At the vdW-DF3-opt1 level, a (1 0 0)-oriented surface of AlZn₂Cu (space group Pmmn) (8.6-Å-thick slab) shows an electron work function of 4.59 eV. At the LDA level, Zn₃Hg₆TeS₅Se₃ (space group Cm) (large pair separation) shows a calculated occupied-unoccupied gap of 0.000 eV. At the HSE06 level, the (100) surface of Sr2HfS4 (space group Pbam) (14.6 Å film) shows a calculated band gap of 2.50 eV. At the r²SCAN+rVV10 level, a neutral As-on-Al antisite (site 3 of 6) in InAl6P4As3 (space group R3m) (42-atom cell, from the pure elements) shows a formation energy E_f of 2.85 eV. According to LDA, a neutral Bi antisite on the Te site in Y₄GeBi₂Te (space group P2/m) (32-atom supercell) has a density of electronic states g(E) within roughly 0.4 eV on either side of the Fermi level of 0.252 states/eV per atom. According to PET-OMAD-S (machine-learned potential), GeSi₅ (space group Pmn2₁) has a formation energy of 0.00 eV atom⁻¹. According to r2SCAN, a (1 0 1)-oriented surface of CuSr₂ (space group I4/mmm) (11.0-Å-thick slab) has an electron work function of 2.60 eV. According to HSE06, the (101) surface of Ca5Zn4Ga (space group P4/mmm) (14.2 Å film) has an electron work function of 3.16 eV. According to SCAN+rVV10, a (0 0 1)-oriented surface of ordered Sr₀.₈Ca₀.₂O (space group I4/m) (5.1-Å-thick slab) (remark: doubtful: it includes the strain energy of another functional's geometry) has a surface energy per unit area of 0.71 J m-2. According to PET-OMat-S (machine-learned potential), Ni₂Fe₂Mn (space group R3̄m) (remark: without LO-TO splitting) has a top zone-centre optical mode of 266 cm^-1. According to PBEsol, a (112̄0)-oriented surface of YLi₂O₆I (space group R3̄) (7.7-Å-thick slab) has an ionisation energy of 6.35 eV. At the MS0 level, a neutral missing Pd atom (13-fold site) in AlPd₃ (space group P4/mbm) (Pd-rich limit, 32-atom supercell) (remark: doubtful: it includes the strain energy of another functional's geometry) shows a formation energy E_f of 1.70 eV.